We ran transition-state theory on r2SCAN+rVV10 on the reaction O-H* + Ru(tmm)(CO)3 → O-Ru(CO)3(tmm·H)* (Ru(tmm)(CO)3 = tricarbonyl(trimethylenemethane)ruthenium) at a full inhibitor layer of ethanol (bound by EtOH + OH* → C2H5O* + H2O; 5.9 per nm²) on amorphous HfO2 with 6.7 OH per nm² (1.19 nm² cell, gas at 10 Pa) (remark: not checked against measurements; a higher saddle may lie on the way; a surface atom is drawn up, over an unknown barrier; an unconfirmed saddle; one patch of a glass that a learned potential made; with estimated vibrations) and found that its log10(A / s⁻¹) for the reaction from the adsorbed state at 250 °C is 11.9.
We ran r2SCAN-D4//PBE0-D3(BJ) on the gas-phase reaction Ir(iPr-amd)(chd) + H2 → IrH(chd) + HiPr-amd (chd: 1,3-cyclohexadiene, iPr-amd: N,N'-diisopropylacetamidinato) (remark: not checked against measurements; the saddle lies below the separated products; oxidative addition wasn't searched) and found that its single-step enthalpy barrier at 298 K from separated reactants is 43.9 kJ/mol.
We ran optB88-vdW//rev-vdW-DF2 on the SiH3N(C(CH3)(NCH3))(CH3) surface species on copper (111) (remark: the same calculation in rev-vdW-DF2 missed its lab check; some starts fell apart, so it may be short-lived) and found that its adsorbate binding energy (negative = attractive) is -0.83 eV and its formation energy ΔEf with respect to gaseous CH4, NH3, SiH4 and H2 is 3.34 eV.
When the gas-phase dissociation MoCp(OMe) → Mo(OMe) + Cp is calculated with PBE0-D3(BJ)//ωB97X-D3(BJ) (remark: not checked against measurements), the 0 K bond dissociation energy is 4.06 eV.
We ran r2SCAN-D4//ωB97X-D3(BJ) on the pre-reactive complex of the abstraction RhCl(CO)2 + CH3 → Rh(CO)2 + CH3Cl in the gas phase (doublet) (remark: not checked against measurements) and found that its enthalpy change from the free reactants at 298 K is -92.2 kJ/mol.
When the aqueous conversion of [In(C7H3NO4)(H2O)4]⁺ (pentagonal bipyramidal, singlet, ligand bound by 2 carboxyl O and 1 ring N) to [In(C7H3NO4)(H2O)3]⁺ (octahedral, singlet, ligand bound by 2 carboxyl O and 1 ring N) (balanced by liquid water; ligand, in any protonation state: dipicolinate) is calculated with LC-ωPBE-D3(BJ)/SMD//B3LYP-D4 with no outer waters (remark: not checked against measurements), the ΔG° at 25 °C is 5.1 kJ/mol.
We ran scalar-relativistic CCSD(T) on a free pair of neutral sulfur and tin atoms (lowest electronic state found, relative to the separate atoms) (remark: not checked against measurements) and found that its interaction potential at an internuclear distance of 0.25 Å is 8467.9 eV, its interaction potential at an internuclear distance of 0.3 Å is 5655.7 eV, its interaction potential at an internuclear distance of 0.35 Å is 3892.7 eV, its interaction potential at an internuclear distance of 0.4 Å is 2730.5 eV, its interaction potential at an internuclear distance of 0.45 Å is 1974.1 eV and its interaction potential at an internuclear distance of 0.5 Å is 1467.4 eV.
We ran a collision-limit estimate on ωB97M(2)//PBE0-D3(BJ) on the gas-phase reaction AsMe2(iBu) → AsMe2 + iBu (remark: not checked against measurements) and found that its upper bound on log10(k∞/s⁻¹) at 200 °C is -10.1, its upper bound on log10(k∞/s⁻¹) at 300 °C is -4.9 and its upper bound on log10(k∞/s⁻¹) at 400 °C is -1.2.
When restructured clean β-Ga2O3(010) after O-to-F exchange of 10.2 O nm⁻² at 2 F per O removed (1.37 nm² cell) is calculated with r2SCAN+rVV10 (remark: a rebuilt layer, which a real surface needn't reach; from a provisional projection), the F-Ga ICOHP (avg.), added F attached to 2 Ga is -4.54 eV and the mean ICOBI per F–Ga bond, added F with 2 Ga neighbours is 0.39.
We ran r2SCAN on cobalt interstitial in amorphous HfO2 (Fermi level at mid-gap) (remark: not checked against measurements; a learned potential made the glass) and found that its charge state with the lowest formation energy is 2 e.
When a Ga atom (bonded to 4 O; 3.75 Å from the defect) at an O vacancy (charge +2; the missing O was bonded to 2 In, 1 Ga and 1 Zn; nearest metals Zn at 2.5 Å, In at 2.8 Å, Ga at 2.8 Å, In at 3.3 Å and In at 3.5 Å) in amorphous multicomponent oxide with In, Ga and Zn cations in a mole ratio of 3:2:1 is calculated with LAK on r2SCAN geometries (remark: such values missed their lab check; a learned potential made the glass; includes a lasting rearrangement of the glass), the ⁷¹Ga C_Q is -15.3 MHz.
When bis(ethylcyclopentadienyl)ruthenium adsorbed on a full inhibitor layer of butanal (bound by butanal → C4H7O* + ½ H2; 6.1 per nm²) on Co(0001) (clean surface) (1.47 nm² cell) is calculated with optB88-vdW//r2SCAN+rVV10 (remark: not checked against measurements), the adsorption energy for molecular (undissociated) adsorption, negative if favourable is -0.68 eV.
When an ordered monolayer of the carboxylic acid C5H10O2 (R-COOH → RCOO* + ½ H2, R = butyl) on adsorbate-free Mo(110) surface is calculated with rev-vdW-DF2 (remark: this kind of calculation missed its lab check; at one density or more, a carboxylate has bent over, and binds through its carbon too), the packing density with the lowest energy per molecule among 3.58, 4.09 and 4.77 is 3.58 molecules/nm².
We ran ωB97X-D3(BJ) on gaseous Ir(CO)(NH3) (name: ammine(carbonyl)iridium) and found that its iridium–carbon distance is 1.818 Å, its iridium–nitrogen distance is 2.155 Å and its carbon–iridium–nitrogen angle is 180 deg.
We ran r2SCAN on an O atom (bonded to 2 In and 1 Ga; 3.29 Å from the defect) at interstitial H (charge +1; as a hydroxyl; nearest metals In at 2.6 Å, In at 2.7 Å, In at 2.8 Å, Ga at 2.8 Å and In at 3.0 Å) in amorphous In-Ga-Zn oxide (In:Ga:Zn = 3:1:1) (remark: such values missed their lab check; a learned potential made the glass) and found that its NQCC C_Q for ¹⁷O is 5.97 MHz and its electric-field-gradient (EFG) asymmetry η is 0.56.
When a H interstitial complexed with a native O interstitial in α-Al2O3 (charge -1, C1 symmetry) is calculated with HSE06 at r2SCAN's lattice, the H–O bond length at the defect (80-site supercell, single k-point) is 0.995 Å, the d(H···O) to the closest acceptor faced by the defect H (80-site supercell, 1 k-point) is 1.363 Å and the O–Al separation averaged over 3 neighbours of the defect's oxygen atom (80-site supercell, single-k-point sampling) is 1.861 Å.